First-principles data

Mg2Hf2GeO8 [C2] | mBEEF | calculated smallest direct gap: 4.379 eV
Ba2NaIn intermetallic [Fm-3m] | r²SCAN | density ρ: 4.082 g/cm³ | average nearest-neighbor distance: 3.791 Å | cell parameter a: 8.755 Å | average nearest-neighbor distance at the 8-coordinate Na site: 3.791 Å
KNaBa2Br6 [R3] | r²SCAN (remark: doubtful) | harmonic average of the effective mass of holes over crystal directions: 1.655 m0
NaLi2Bi [R3m] | PET-OMat-S (machine-learned potential) | stiffness matrix element C44: 5.34 GPa | Poisson's ratio from the Hill-averaged bulk and shear moduli: 0.199 | longitudinal acoustic velocity (polycrystalline average): 2.839 km/s | transverse elastic wave velocity in the polycrystal: 1.741 km/s | Debye temperature derived from elastic moduli: 191.0 K
Mg2Cd2Zn2SeS5 [P1] | r2SCAN+D3(BJ) | mean clamped-ion dielectric constant: 4.941 | direction-averaged n(0): 2.223
Li2MgSiSe4 [I-4] | MS2 (remark: doubtful: it includes the strain energy of another functional's geometry) | enthalpy of formation: -1.05 eV/atom
ScNi2Pb [Fm-3m] | GGA-PBEsol | mean density of states in a window of roughly ±0.2 eV centred on EF: 0.624 states/eV per atom | avg. Fermi velocity vF: 3.999 10⁵ m/s | polycrystalline shear modulus in the Voigt-Reuss-Hill approximation: 44.83 GPa | Young's modulus (Voigt–Reuss–Hill average): 120.7 GPa | stiffness matrix element C11: 164.4 GPa | stiffness matrix element C12: 113.3 GPa
TlInCd2F4Cl2 [I4mm], at 1 GPa | r²SCAN | cell parameter a: 6.237 Å | c lattice constant: 10.62 Å | density ρ: 5.554 g/cm³ | average nearest-neighbor distance: 2.397 Å
LaCeIr2Ga6 intermetallic [Amm2], +2% biaxial strain in the (001) plane | r²SCAN | cell parameter a: 6.192 Å | unit cell dimension b: 6.195 Å | c lattice constant: 10.30 Å | density ρ: 9.089 g/cm³ | average nearest-neighbor distance: 2.599 Å | shortest La–neighbor distance in the first coordination shell: 3.244 Å
Tl2FBr [R-3m], on the lattice of Cs2FBr | GW (G₀W₀@r2SCAN) | calculated band gap: 4.26 eV
K2CsOBr [P4/mmm] | GGA-PBEsol | calculated band gap: 0.41 eV
Ti6IrSb (titanium iridium antimonide) [Pm-3] | WC (remark: doubtful: it includes the strain energy of another functional's geometry) | alloy formation enthalpy from the Pm-3n parent compounds Ti3Ir and Ti3Sb: 4.626 meV per atom